Simulation summary

The etch step (*O)2Si(OH)2 + HCl(g) → (*O)SiCl(OH)2 + *OH (HCl breaking the Si-O back bond) on SiO2(0001) (α-quartz) with a surface hydroxyl density of 9.7 nm⁻² in the form of geminal silanols (periodic surface cell, 1.44 nm² in area) was studied in ωB97M-V//r²SCAN+rVV10 with a CCSD(T) cluster correction (remark: not checked against measurements), where its adsorption energy E_ads prior to reaction, with negative values for exothermic adsorption equals -0.25 eV and its product energy with respect to the separated reactants equals 1.06 eV.
Within PBE0-D3(BJ)//ωB97X-D3(BJ), gaseous CuCl(NH2) (name: amidochlorocopper) (remark: not checked against measurements; the double hybrid and the other functionals disagree) is found to have an adiabatic IP (cation undergoes rearrangement) of 9.26 eV, a VEA of 2.37 eV, an EA_adiab of 2.49 eV and a first VDE of the corresponding monoanion of 2.88 eV.